Relaxed structures from a DFT study of Al(iPr-amd)(C2H5) adsorbed on Al-terminated NiAl(100)

They can include metastable forms and reference structures, such as a clean host or a free molecule. Learned potentials proposed many of the starting structures, and made any amorphous part.

A slab (Al73C10H22N2Ni54), relaxed in rev-vdW-DF2 with the first 72 atoms held:
161
Lattice="12.2214 0 0 0 12.2214 0 0 0 27.5" pbc="T T F"
Al 2.037 0 6
Al 6.111 0 6
Al 10.184 0 6
Al 0 2.037 6
Al 4.074 2.037 6
Al 8.148 2.037 6
Al 2.037 4.074 6
Al 6.111 4.074 6
Al 10.184 4.074 6
Al 0 6.111 6
Al 4.074 6.111 6
Al 8.148 6.111 6
Al 2.037 8.148 6
Al 6.111 8.148 6
Al 10.184 8.148 6
Al 0 10.184 6
Al 4.074 10.184 6
Al 8.148 10.184 6
Ni 0 0 7.44
Ni 4.074 0 7.44
Ni 8.148 0 7.44
Ni 2.037 2.037 7.44
Ni 6.111 2.037 7.44
Ni 10.184 2.037 7.44
Ni 0 4.074 7.44
Ni 4.074 4.074 7.44
Ni 8.148 4.074 7.44
Ni 2.037 6.111 7.44
Ni 6.111 6.111 7.44
Ni 10.184 6.111 7.44
Ni 0 8.148 7.44
Ni 4.074 8.148 7.44
Ni 8.148 8.148 7.44
Ni 2.037 10.184 7.44
Ni 6.111 10.184 7.44
Ni 10.184 10.184 7.44
Al 2.037 0 8.881
Al 6.111 0 8.881
Al 10.184 0 8.881
Al 0 2.037 8.881
Al 4.074 2.037 8.881
Al 8.148 2.037 8.881
Al 2.037 4.074 8.881
Al 6.111 4.074 8.881
Al 10.184 4.074 8.881
Al 0 6.111 8.881
Al 4.074 6.111 8.881
Al 8.148 6.111 8.881
Al 2.037 8.148 8.881
Al 6.111 8.148 8.881
Al 10.184 8.148 8.881
Al 0 10.184 8.881
Al 4.074 10.184 8.881
Al 8.148 10.184 8.881
Ni 0 0 10.321
Ni 4.074 0 10.321
Ni 8.148 0 10.321
Ni 2.037 2.037 10.321
Ni 6.111 2.037 10.321
Ni 10.184 2.037 10.321
Ni 0 4.074 10.321
Ni 4.074 4.074 10.321
Ni 8.148 4.074 10.321
Ni 2.037 6.111 10.321
Ni 6.111 6.111 10.321
Ni 10.184 6.111 10.321
Ni 0 8.148 10.321
Ni 4.074 8.148 10.321
Ni 8.148 8.148 10.321
Ni 2.037 10.184 10.321
Ni 6.111 10.184 10.321
Ni 10.184 10.184 10.321
Al 6.105 4.081 11.749
Al 6.104 8.141 11.75
Al 2.042 0 11.787
Al 6.132 0 11.768
Al 10.179 0 11.785
Al 4.063 2.047 11.77
Al 8.162 2.034 11.777
Al 12.216 2.05 11.784
Al 2.022 4.07 11.784
Al 10.199 4.065 11.779
Al 4.077 6.111 11.76
Al 8.144 6.111 11.758
Al 12.219 6.11 11.806
Al 2.022 8.15 11.784
Al 10.197 8.156 11.776
Al 4.063 10.174 11.768
Al 8.161 10.188 11.778
Al 12.216 10.171 11.783
Ni 0.002 -0.001 13.207
Ni 6.111 2.064 13.216
Ni 4.112 4.097 13.215
Ni 8.101 4.099 13.182
Ni 2.059 6.111 13.205
Ni 10.167 6.11 13.231
Ni 4.108 8.124 13.216
Ni 8.098 8.124 13.186
Ni 6.108 10.16 13.218
Ni 4.123 12.22 13.184
Ni 8.148 0.003 13.281
Ni 1.982 2.04 13.268
Ni 10.23 2.006 13.301
Ni 6.101 6.111 13.262
Ni 1.983 10.179 13.266
Ni 10.232 10.215 13.3
Ni 12.217 3.999 13.412
Ni 12.217 8.22 13.41
Al 2.181 -0.001 14.626
Al 6.101 0.002 14.626
Al 4.077 2.046 14.598
Al 8.134 2.071 14.6
Al 2.097 4.081 14.6
Al 6.118 4.07 14.638
Al 10.109 4.075 14.563
Al 0.014 6.11 14.614
Al 4.064 6.111 14.647
Al 8.136 6.11 14.639
Al 2.094 8.139 14.608
Al 10.108 8.147 14.554
Al 6.115 8.152 14.639
Al 4.075 10.173 14.596
Al 8.133 10.155 14.597
Al 10.143 12.22 14.686
Al 12.213 1.914 14.788
Al 12.216 10.306 14.788
C 10.964 -0.001 16.582
N 11.925 1.237 16.661
N 11.924 10.981 16.663
H 10.729 3.911 17.026
H 10.817 8.239 16.997
Al 1.232 12.219 16.954
H 0.829 3.828 17.088
H 0.916 8.464 17.124
H 9.215 0.843 17.519
H 9.643 9.488 17.473
H 9.279 11.322 17.586
C 9.901 -0.001 17.669
H 9.64 2.661 17.669
C 10.604 9.034 17.737
C 11.811 2.194 17.819
H 1.785 2.496 17.777
C 10.61 3.147 17.817
C 11.778 10.019 17.811
C 0.851 3.065 17.885
C 0.836 9.186 17.954
H 1.753 9.79 17.965
H 4.117 0.42 18.151
H 3.776 10.917 18.284
H 10.284 0.052 18.703
H 11.767 1.589 18.743
H 10.487 8.528 18.709
H 11.66 10.621 18.729
C 3.566 11.896 18.748
H 0.89 3.599 18.846
H 10.577 3.692 18.774
C 2.059 12.208 18.781
H 0.803 8.606 18.889
H 1.904 0.961 19.271
H 1.54 11.479 19.428
H 4.014 11.881 19.755

A slab (Al73C10H22N2Ni54), relaxed in rev-vdW-DF2 with the first 72 atoms held:
161
Lattice="12.2214 0 0 0 12.2214 0 0 0 27.5" pbc="T T F"
Al 2.037 0 6
Al 6.111 0 6
Al 10.184 0 6
Al 0 2.037 6
Al 4.074 2.037 6
Al 8.148 2.037 6
Al 2.037 4.074 6
Al 6.111 4.074 6
Al 10.184 4.074 6
Al 0 6.111 6
Al 4.074 6.111 6
Al 8.148 6.111 6
Al 2.037 8.148 6
Al 6.111 8.148 6
Al 10.184 8.148 6
Al 0 10.184 6
Al 4.074 10.184 6
Al 8.148 10.184 6
Ni 0 0 7.44
Ni 4.074 0 7.44
Ni 8.148 0 7.44
Ni 2.037 2.037 7.44
Ni 6.111 2.037 7.44
Ni 10.184 2.037 7.44
Ni 0 4.074 7.44
Ni 4.074 4.074 7.44
Ni 8.148 4.074 7.44
Ni 2.037 6.111 7.44
Ni 6.111 6.111 7.44
Ni 10.184 6.111 7.44
Ni 0 8.148 7.44
Ni 4.074 8.148 7.44
Ni 8.148 8.148 7.44
Ni 2.037 10.184 7.44
Ni 6.111 10.184 7.44
Ni 10.184 10.184 7.44
Al 2.037 0 8.881
Al 6.111 0 8.881
Al 10.184 0 8.881
Al 0 2.037 8.881
Al 4.074 2.037 8.881
Al 8.148 2.037 8.881
Al 2.037 4.074 8.881
Al 6.111 4.074 8.881
Al 10.184 4.074 8.881
Al 0 6.111 8.881
Al 4.074 6.111 8.881
Al 8.148 6.111 8.881
Al 2.037 8.148 8.881
Al 6.111 8.148 8.881
Al 10.184 8.148 8.881
Al 0 10.184 8.881
Al 4.074 10.184 8.881
Al 8.148 10.184 8.881
Ni 0 0 10.321
Ni 4.074 0 10.321
Ni 8.148 0 10.321
Ni 2.037 2.037 10.321
Ni 6.111 2.037 10.321
Ni 10.184 2.037 10.321
Ni 0 4.074 10.321
Ni 4.074 4.074 10.321
Ni 8.148 4.074 10.321
Ni 2.037 6.111 10.321
Ni 6.111 6.111 10.321
Ni 10.184 6.111 10.321
Ni 0 8.148 10.321
Ni 4.074 8.148 10.321
Ni 8.148 8.148 10.321
Ni 2.037 10.184 10.321
Ni 6.111 10.184 10.321
Ni 10.184 10.184 10.321
Al 4.08 6.117 11.75
Al 8.14 6.117 11.749
Al 2.051 0.005 11.783
Al 6.112 0.002 11.806
Al 10.172 0.005 11.784
Al 0 2.043 11.785
Al 4.066 2.024 11.776
Al 8.157 2.022 11.779
Al 2.033 4.061 11.778
Al 6.109 4.078 11.758
Al 10.187 4.06 11.777
Al 0 6.09 11.768
Al 6.111 8.145 11.76
Al 2.048 8.159 11.768
Al 10.175 8.159 11.77
Al 0 10.179 11.787
Al 4.071 10.2 11.784
Al 8.151 10.199 11.784
Ni 6.113 2.054 13.231
Ni 4.097 4.123 13.188
Ni 8.122 4.12 13.18
Ni 2.061 6.114 13.217
Ni 10.157 6.11 13.216
Ni 0.003 8.099 13.184
Ni 4.098 8.113 13.214
Ni 8.125 8.109 13.217
Ni 6.11 10.162 13.205
Ni 0.002 12.219 13.207
Ni 2.007 1.99 13.299
Ni 10.215 1.99 13.301
Ni 12.216 4.074 13.281
Ni 6.11 6.12 13.262
Ni 2.043 10.239 13.264
Ni 10.182 10.24 13.27
Ni 4.003 0.003 13.409
Ni 8.225 0.005 13.413
Al 4.076 2.112 14.551
Al 8.147 2.113 14.566
Al 2.064 4.09 14.595
Al 6.112 4.085 14.639
Al 10.149 4.086 14.601
Al 4.069 6.107 14.639
Al 8.151 6.103 14.638
Al 12.219 6.12 14.626
Al 2.05 8.147 14.595
Al 10.177 8.144 14.598
Al 6.111 8.157 14.647
Al 0.003 10.041 14.626
Al 4.082 10.127 14.609
Al 8.14 10.125 14.6
Al 6.113 12.208 14.614
Al 0.002 2.079 14.686
Al 1.917 0.007 14.787
Al 10.31 0.007 14.79
C -0.001 1.258 16.582
N 1.245 0.306 16.663
N 10.99 0.29 16.661
H 3.984 1.437 16.99
H 8.313 1.467 17.033
Al 0.019 10.989 16.955
H 3.771 11.337 17.12
H 8.407 11.365 17.095
H 2.72 2.604 17.444
H 11.363 3.001 17.514
H 0.884 2.951 17.586
C 3.182 1.651 17.723
C 12.211 2.323 17.668
H 9.55 2.559 17.695
C 10.035 0.391 17.824
C 2.21 0.468 17.807
C 9.072 1.584 17.829
H 9.752 10.415 17.767
C 9.175 11.343 17.886
H 2.459 10.498 17.982
C 3.055 11.42 17.955
H 11.913 8.09 18.153
H 1.402 8.491 18.292
H 10.643 0.436 18.745
H 1.608 0.585 18.726
H 3.682 1.787 18.696
H 12.159 1.94 18.703
H 8.522 1.601 18.783
C 0.415 8.668 18.751
C 0.048 10.163 18.781
H 8.649 11.292 18.852
H 3.643 11.468 18.885
H 11.287 10.282 19.265
H 0.754 10.709 19.432
H 0.442 8.223 19.759

A slab (Al73C10H22N2Ni54), relaxed in rev-vdW-DF2 with the first 72 atoms held:
161
Lattice="12.2214 0 0 0 12.2214 0 0 0 27.5" pbc="T T F"
Al 2.037 0 6
Al 6.111 0 6
Al 10.184 0 6
Al 0 2.037 6
Al 4.074 2.037 6
Al 8.148 2.037 6
Al 2.037 4.074 6
Al 6.111 4.074 6
Al 10.184 4.074 6
Al 0 6.111 6
Al 4.074 6.111 6
Al 8.148 6.111 6
Al 2.037 8.148 6
Al 6.111 8.148 6
Al 10.184 8.148 6
Al 0 10.184 6
Al 4.074 10.184 6
Al 8.148 10.184 6
Ni 0 0 7.44
Ni 4.074 0 7.44
Ni 8.148 0 7.44
Ni 2.037 2.037 7.44
Ni 6.111 2.037 7.44
Ni 10.184 2.037 7.44
Ni 0 4.074 7.44
Ni 4.074 4.074 7.44
Ni 8.148 4.074 7.44
Ni 2.037 6.111 7.44
Ni 6.111 6.111 7.44
Ni 10.184 6.111 7.44
Ni 0 8.148 7.44
Ni 4.074 8.148 7.44
Ni 8.148 8.148 7.44
Ni 2.037 10.184 7.44
Ni 6.111 10.184 7.44
Ni 10.184 10.184 7.44
Al 2.037 0 8.881
Al 6.111 0 8.881
Al 10.184 0 8.881
Al 0 2.037 8.881
Al 4.074 2.037 8.881
Al 8.148 2.037 8.881
Al 2.037 4.074 8.881
Al 6.111 4.074 8.881
Al 10.184 4.074 8.881
Al 0 6.111 8.881
Al 4.074 6.111 8.881
Al 8.148 6.111 8.881
Al 2.037 8.148 8.881
Al 6.111 8.148 8.881
Al 10.184 8.148 8.881
Al 0 10.184 8.881
Al 4.074 10.184 8.881
Al 8.148 10.184 8.881
Ni 0 0 10.321
Ni 4.074 0 10.321
Ni 8.148 0 10.321
Ni 2.037 2.037 10.321
Ni 6.111 2.037 10.321
Ni 10.184 2.037 10.321
Ni 0 4.074 10.321
Ni 4.074 4.074 10.321
Ni 8.148 4.074 10.321
Ni 2.037 6.111 10.321
Ni 6.111 6.111 10.321
Ni 10.184 6.111 10.321
Ni 0 8.148 10.321
Ni 4.074 8.148 10.321
Ni 8.148 8.148 10.321
Ni 2.037 10.184 10.321
Ni 6.111 10.184 10.321
Ni 10.184 10.184 10.321
Al 2.044 0 11.786
Al 6.089 0 11.767
Al 10.181 0 11.785
Al 4.059 2.034 11.778
Al 8.159 2.048 11.768
Al 0.006 2.05 11.784
Al 2.023 4.065 11.777
Al 6.118 4.081 11.75
Al 10.2 4.072 11.786
Al 0.001 6.111 11.807
Al 4.075 6.111 11.761
Al 8.143 6.11 11.76
Al 6.117 8.14 11.75
Al 10.2 8.15 11.785
Al 2.023 8.156 11.777
Al 0.007 10.171 11.784
Al 4.06 10.188 11.778
Al 8.16 10.173 11.767
Ni 0.003 0 13.207
Ni 6.115 2.062 13.215
Ni 4.123 4.098 13.182
Ni 8.114 4.095 13.222
Ni 2.045 6.109 13.24
Ni 10.157 6.112 13.2
Ni 4.121 8.126 13.186
Ni 8.113 8.125 13.219
Ni 6.116 10.159 13.213
Ni 8.098 12.22 13.179
Ni 4.073 0.003 13.283
Ni 1.986 2.007 13.309
Ni 10.239 2.047 13.263
Ni 6.119 6.111 13.263
Ni 1.989 10.216 13.309
Ni 10.24 10.174 13.261
Ni 0.005 3.999 13.412
Ni 0.003 8.223 13.413
Al 6.124 -0.001 14.627
Al 8.149 2.042 14.596
Al 4.092 2.068 14.596
Al 2.114 4.074 14.553
Al 6.104 4.069 14.639
Al 10.13 4.084 14.615
Al 4.085 6.111 14.639
Al 8.157 6.111 14.647
Al 12.194 6.111 14.616
Al 2.111 8.146 14.551
Al 10.127 8.139 14.616
Al 6.104 8.153 14.639
Al 4.093 10.157 14.594
Al 8.149 10.177 14.596
Al 10.052 12.22 14.604
Al 2.075 0.002 14.692
Al 12.217 1.913 14.797
Al 0.001 10.308 14.797
C 1.252 0.006 16.59
N 0.28 1.236 16.682
N 0.297 10.984 16.683
Al 10.972 12.21 16.94
H 1.348 4.004 16.986
H 1.438 8.24 16.985
H 11.213 3.669 17.17
H 11.298 8.512 17.159
H 2.616 9.524 17.349
H 2.561 2.754 17.356
H 2.991 11.378 17.55
H 2.962 0.902 17.553
C 2.323 0.018 17.671
C 1.618 3.198 17.694
C 1.686 9.056 17.69
C 0.46 2.201 17.826
C 0.5 10.02 17.822
C 11.402 3.014 18.038
C 11.465 9.171 18.028
H 10.514 2.39 18.194
H 10.56 9.771 18.181
H 9.242 11.312 18.549
H 9.217 0.824 18.558
C 9.912 12.188 18.634
H 1.948 0.01 18.71
H 0.63 1.6 18.735
H 1.8 3.686 18.665
H 1.882 8.575 18.662
H 0.653 10.622 18.734
H 11.518 3.666 18.917
H 11.596 8.522 18.908
C 10.59 12.191 20.012
H 11.218 0.862 20.16
H 11.239 11.312 20.152
H 9.857 12.178 20.836

A slab (Al73C10H22N2Ni54), relaxed in rev-vdW-DF2 with the first 72 atoms held:
161
Lattice="12.2214 0 0 0 12.2214 0 0 0 27.5" pbc="T T F"
Al 2.037 0 6
Al 6.111 0 6
Al 10.184 0 6
Al 0 2.037 6
Al 4.074 2.037 6
Al 8.148 2.037 6
Al 2.037 4.074 6
Al 6.111 4.074 6
Al 10.184 4.074 6
Al 0 6.111 6
Al 4.074 6.111 6
Al 8.148 6.111 6
Al 2.037 8.148 6
Al 6.111 8.148 6
Al 10.184 8.148 6
Al 0 10.184 6
Al 4.074 10.184 6
Al 8.148 10.184 6
Ni 0 0 7.44
Ni 4.074 0 7.44
Ni 8.148 0 7.44
Ni 2.037 2.037 7.44
Ni 6.111 2.037 7.44
Ni 10.184 2.037 7.44
Ni 0 4.074 7.44
Ni 4.074 4.074 7.44
Ni 8.148 4.074 7.44
Ni 2.037 6.111 7.44
Ni 6.111 6.111 7.44
Ni 10.184 6.111 7.44
Ni 0 8.148 7.44
Ni 4.074 8.148 7.44
Ni 8.148 8.148 7.44
Ni 2.037 10.184 7.44
Ni 6.111 10.184 7.44
Ni 10.184 10.184 7.44
Al 2.037 0 8.881
Al 6.111 0 8.881
Al 10.184 0 8.881
Al 0 2.037 8.881
Al 4.074 2.037 8.881
Al 8.148 2.037 8.881
Al 2.037 4.074 8.881
Al 6.111 4.074 8.881
Al 10.184 4.074 8.881
Al 0 6.111 8.881
Al 4.074 6.111 8.881
Al 8.148 6.111 8.881
Al 2.037 8.148 8.881
Al 6.111 8.148 8.881
Al 10.184 8.148 8.881
Al 0 10.184 8.881
Al 4.074 10.184 8.881
Al 8.148 10.184 8.881
Ni 0 0 10.321
Ni 4.074 0 10.321
Ni 8.148 0 10.321
Ni 2.037 2.037 10.321
Ni 6.111 2.037 10.321
Ni 10.184 2.037 10.321
Ni 0 4.074 10.321
Ni 4.074 4.074 10.321
Ni 8.148 4.074 10.321
Ni 2.037 6.111 10.321
Ni 6.111 6.111 10.321
Ni 10.184 6.111 10.321
Ni 0 8.148 10.321
Ni 4.074 8.148 10.321
Ni 8.148 8.148 10.321
Ni 2.037 10.184 10.321
Ni 6.111 10.184 10.321
Ni 10.184 10.184 10.321
Al 6.103 4.077 11.748
Al 10.184 0.004 11.781
Al 4.071 2.045 11.754
Al 8.15 2.019 11.777
Al 12.217 2.025 11.778
Al 2.042 4.083 11.75
Al 10.181 4.051 11.771
Al 0.009 6.124 11.767
Al 4.074 6.113 11.763
Al 8.139 6.118 11.772
Al 10.185 8.137 11.785
Al 2.039 8.166 11.787
Al 6.112 8.163 11.786
Al 0.015 10.191 11.781
Al 4.076 10.188 11.805
Al 8.133 10.187 11.782
Al 2.031 12.211 11.778
Al 6.122 12.202 11.791
Ni 4.086 0.029 13.216
Ni 2.064 2.093 13.191
Ni 6.086 2.072 13.166
Ni 0.023 4.085 13.219
Ni 8.115 4.064 13.232
Ni 2.058 6.085 13.211
Ni 6.09 6.069 13.205
Ni 10.186 6.058 13.197
Ni 4.078 8.139 13.228
Ni 10.187 10.173 13.196
Ni 10.17 2.025 13.291
Ni 4.067 4.085 13.265
Ni 0.014 8.207 13.263
Ni 8.141 8.205 13.262
Ni 8.165 12.161 13.297
Ni 12.204 12.173 13.296
Ni 1.964 10.192 13.411
Ni 6.19 10.19 13.421
Al 10.186 0.007 14.638
Al 2.048 0.079 14.562
Al 6.106 0.077 14.632
Al 4.083 2.046 14.636
Al 8.097 2.029 14.605
Al 0.03 2.052 14.582
Al 2.03 4.079 14.639
Al 6.106 4.063 14.629
Al 10.18 4.071 14.622
Al 0.012 6.12 14.593
Al 4.076 6.122 14.644
Al 8.137 6.108 14.6
Al 10.186 8.024 14.606
Al 2.046 8.096 14.617
Al 6.115 8.075 14.607
Al 4.073 10.198 14.605
Al 8.282 10.191 14.815
Al 12.112 10.194 14.803
C 10.209 11.457 16.552
N 8.975 10.514 16.722
N 11.424 10.493 16.676
H 6.223 10.016 16.76
Al 10.163 8.957 16.942
H 10.908 1.22 17.074
H 1.856 11.683 17.08
H 1.67 9.28 17.191
C 10.233 0.449 17.482
H 9.236 0.913 17.501
H 0.57 0.575 17.603
H 7.6 11.872 17.589
H 10.207 5.882 17.656
C 6.779 9.899 17.701
H 7.1 8.848 17.789
C 7.972 10.848 17.789
C 1.061 11.845 17.831
C 0.113 10.643 17.863
C 0.956 9.377 18.027
H 0.352 8.462 18.069
H 11.78 6.472 18.195
H 10.544 0.27 18.521
C 10.708 6.448 18.457
H 6.076 10.106 18.523
C 10.104 7.854 18.605
H 11.691 10.733 18.76
H 1.565 11.944 18.806
H 9.034 7.748 18.86
H 1.544 9.435 18.956
C 8.499 10.78 19.234
H 10.618 5.857 19.384
H 9.492 11.215 19.37
H 10.559 8.384 19.462
H 8.534 9.741 19.586
H 7.805 11.329 19.889
